DFT results

Calculations on a gadolinium substitutional on silicon (Gd(Si)) in zinc-blende Ge₀.₅Si₀.₅ with r2SCAN meta-GGA yield a r_min(Gd–Ge), charge state q = +1 of 2.70 Å, a Gd off-site displacement, q = +1 of 1.06 Å, a r_min(Gd–Ge), charge state q = 0 of 2.71 Å, a Gd off-site displacement, q = 0 of 1.05 Å, a r_min(Gd–Ge), charge state q = -1 of 2.73 Å and a Gd off-site displacement, q = -1 of 1.06 Å.